ordered In₀.₂₅Ga₀.₇₅N (P-43m) by rSCAN (remark: doubtful: it includes the strain energy of another functional's geometry) → E_mix (ref. GaN and InN, both F-43m) 45.34 meV per atom